[HSE06 on r2SCAN geometries] a-InGaZnO4, O atom (bonded to 1 In, 2 Ga and 1 Zn; 3.12 Å from the defect) at an O vacancy holding one H (charge +1; as H on metal; the missing O was bonded to 1 In and 3 Ga; nearest metals Ga at 2.0 Å, Ga at 2.3 Å, Ga at 2.4 Å, In at 2.5 Å and Ga at 3.7 Å) (remark: such values missed their lab check; a learned potential made the glass): quadrupole coupling C_Q of ¹⁷O = 2.55 MHz
[LAK on r2SCAN geometries] amorphous In-Ga oxide (In:Ga = 1:2), O atom (bonded to 1 In and 2 Ga; 2.89 Å from the defect) at an O vacancy holding one H (charge -1; as H on metal; the missing O was bonded to 2 In and 2 Ga; nearest metals Ga at 1.9 Å, Ga at 2.4 Å, In at 2.5 Å, In at 2.6 Å and In at 2.7 Å) (remark: such values missed their lab check; a learned potential made the glass; metals trap two of the electrons, and in HSE06 such forms are almost never as stable as charge +1): quadrupole coupling C_Q of ¹⁷O = 5.31 MHz